1. α-cristobalite SiO2(101) with a surface NH2 density of 4.9 nm⁻², band of the rock of CH3 bonded to C (mixed with the rock of CH2 bonded to C and N; the 4th highest in wavenumber of 4 such; 2 modes per cell) at the reacting site after the step N-H* + Hf(NEtMe)4 → N-Hf(NEtMe)3* + HNEtMe, lateral cell size 1.6 nm²: r2SCAN+rVV10 (remark: one of several forms of this termination; the product may have lower forms) relative contribution of the named vibration to the band 45 %
2. (2×1) reconstruction of clean Si(001), band of the rock of SiH3 bonded to Si (2 modes per cell) at the reacting site after the step Si2H6(g) → Si2H5* + H* (at neighbouring atoms of two dimers in one row (bare Si and bare Ge)), lateral cell size 2.4 nm²: r2SCAN+rVV10 (remark: the product may have lower forms) relative contribution of the named vibration to the band 60 %